First-principles data

ordered Hg₀.₄Cd₀.₆Se (space group Cmc2₁); r2SCAN+rVV10; net spin moment 0.00 Bohr magnetons per atom
HgS (space group C2/c); r2SCAN+rVV10; net spin moment 0.00 Bohr magnetons per atom
MoNbO₆Sr₂ (space group I4/m); HSE06 hybrid DFT; net spin moment 0.00 Bohr magnetons per atom
Sr2Y2Al3TaO12 (space group Pc); r2SCAN meta-GGA; net spin moment 0.00 Bohr magnetons per atom
TaOsC (space group P3m1); r2SCAN meta-GGA; net spin moment 0.00 Bohr magnetons per atom
CSbTi₃ (space group Pnma); r2SCAN+rVV10; net spin moment 0.00 Bohr magnetons per atom
VRuRhIr (space group Pmmm); r2SCAN meta-GGA; net spin moment 0.00 Bohr magnetons per atom
AlCNO₂ (space group C2/c); r2SCAN meta-GGA; net spin moment 0.00 Bohr magnetons per atom
FeMnN₂ (space group P4̄m2); DFT (PBEsol); net spin moment 0.21 Bohr magnetons per atom
BaFeHHfN₂PSr (space group Pmmn); r2SCAN meta-GGA; net spin moment 0.00 Bohr magnetons per atom
Br₂I₂Pt (space group Cmmm); r2SCAN+rVV10; net spin moment 0.00 Bohr magnetons per atom
Fe₉N₂Pd₃ (space group P3̄m1); r2SCAN meta-GGA; net spin moment 1.88 Bohr magnetons per atom
Li₂MoTe₃ (space group P1̄); r2SCAN meta-GGA; net spin moment 0.00 Bohr magnetons per atom
Sc3MoN5 (space group P1); r2SCAN meta-GGA; net spin moment 0.00 Bohr magnetons per atom
AlMnNO₅Zr₂ (space group P31m); r2SCAN+U (remark: the magnetic order is undecided); net spin moment 0.00 Bohr magnetons per atom
As₂V₄Zr (space group P4₂/mnm); DFT (PBEsol); net spin moment 0.00 Bohr magnetons per atom
MnAl2Ge2 (space group P-3m1); r2SCAN meta-GGA; net spin moment 0.00 Bohr magnetons per atom
Cu15CoFe2Sc18O39 (space group P-62m); r2SCAN+U (remark: the magnetic order is undecided); net spin moment 0.03 Bohr magnetons per atom
Au₂IrO₃ (space group P2); r2SCAN meta-GGA (remark: the magnetic order is undecided); net spin moment 0.00 Bohr magnetons per atom
MnSi2O5 (space group C2/c); r2SCAN+U; net spin moment 0.00 Bohr magnetons per atom
B₁₆O₃TiY₁₀ (space group P3̄m1); r2SCAN meta-GGA; net spin moment 0.00 Bohr magnetons per atom
MgO₈Si₂V₃ (space group Cmcm); r2SCAN+U; net spin moment 0.00 Bohr magnetons per atom
Fe₄Ge₃ (space group P3̄m1); r2SCAN meta-GGA; net spin moment 0.00 Bohr magnetons per atom
MoN₃Y (space group Cc); r2SCANh; net spin moment 0.00 Bohr magnetons per atom
ordered Ga₀.₆Al₀.₄N (space group P6₃mc); r2SCAN meta-GGA; net spin moment 0.00 Bohr magnetons per atom
Cu₃Ru₂ (space group Immm); r2SCAN meta-GGA (remark: the magnetic order is undecided); net spin moment 0.42 Bohr magnetons per atom
O₅WZn₂ (space group I4₁/amd); r2SCAN meta-GGA; net spin moment 0.00 Bohr magnetons per atom
IrSe₆SnTe (space group P1̄); r2SCAN+rVV10; net spin moment 0.00 Bohr magnetons per atom
NiPtY (space group P6₃/mmc); r2SCAN meta-GGA (remark: the magnetic order is undecided); net spin moment 0.00 Bohr magnetons per atom
Al₂GeSiTe₆ (space group R3̄); r2SCAN+rVV10; net spin moment 0.00 Bohr magnetons per atom
Co₃Zn (space group Fm3̄m); r2SCAN meta-GGA; net spin moment 1.30 Bohr magnetons per atom
PtSr (space group Cmcm); r2SCAN meta-GGA; net spin moment 0.00 Bohr magnetons per atom